Q: What does rev-vdW-DF2 give for CH₂CNCCH adsorbed on the Co/Si-terminated CoSi₂(110) surface?
A: The shortest C–Si bond length between adsorbate and surface is 1.90 Å, the shortest C–Co bond length between adsorbate and surface is 2.00 Å, the shortest N–Si bond length between adsorbate and surface is 1.91 Å, the C–H bond distance in the adsorbate is 1.09 Å, the d_max(C-C) within the adsorbate is 1.45 Å and the longest intra-adsorbate C-N bond length is 1.45 Å.

Task: estimate the LAK on r2SCAN geometries result for Mn-doped 3C-SiC (F-43m) with 3.12% of the C sites substituted (1.5×10²¹ cm⁻³) (neutral dopants in periodic images, cell of undoped host at r2SCAN, C_s, no SOC) (remark: not checked against measurements; another form is close in energy, and other methods may prefer it; the valence band edge is ill-defined).
Answer: calculated mean E − E_VBM of the third-lowest majority-spin impurity band in the gap 0.990 eV, calculated bottom of the third-lowest majority-spin impurity band in the gap (above the valence band edge) 0.93 eV, calculated top of the third-lowest majority-spin impurity band in the gap (above the valence band edge) 1.07 eV, filling of the third-lowest majority-spin impurity band in the gap 100 %, share on Mn of the third-lowest majority-spin impurity band in the gap 75 % and share on Mn's neighbors of the third-lowest majority-spin impurity band in the gap 4 %

Q: What does r²SCAN give for an In atom (neighbours O at 2.13, 2.16, 2.18, 2.19, 2.26 and 2.26 Å; nearest metal Zn at 2.86 Å; 2.67 Å from the defect) at interstitial H (charge +1; as a hydroxyl; nearest metals Ga at 2.6 Å, Zn at 2.6 Å, In at 2.7 Å, In at 2.7 Å and In at 2.7 Å) in amorphous In-Ga-Zn oxide (In:Ga:Zn = 2:3:1) (remark: such values missed their lab check, which had only other elements; a learned potential made the glass; the structure isn't a minimum in HSE06; includes a lasting rearrangement of the glass)?
A: The ¹¹⁵In quadrupolar coupling constant C_Q is 150 MHz and the η (EFG) is 0.53.

Q: What does r²SCAN give for the vacancy-Cd pair (VN–CdGa) in GaN (charge 0, atom: Cd with 3 N at 2.24 Å and 3 Ga at 2.84 to 2.87 Å, part of the defect) (remark: the vacancy's electrons may be shared out unevenly)?
A: The ground-state partial charge on cadmium from Bader analysis is 0.61 e.